| Formula | System | Theory | Remark | O 1s core-level binding energy (CLBE, from the surface's pre-adsorption vacuum level, aligned to one measured peak) [eV] | O 1s chemical shift referenced to the substrate's own O 1s line [eV] | Initial-state contribution to the O 1s core-level shift relative to the substrate peak [eV] | Relaxation contribution to the O 1s chemical shift with respect to the substrate peak [eV] |
|---|---|---|---|---|---|---|---|
| amorphous SiO2 with 2.1 OSiMe3 and 2.1 OH per nm² | O atom (in C2H4O2; bonded to C, and to Si of the surface) of reacted acetic acid (turned into C3H7O2 (with CH3 from the slab, on Si)), coverage 0.69 per nm² | r2SCAN ΔSCF on r2SCAN+rVV10 geometries | its lab check passed, but had no case like this; one small patch, and a learned potential made the glass; the surface is metastable, as it has a lower form; other products may be lower | 536.53 | -1.05 | -1.02 | -0.03 |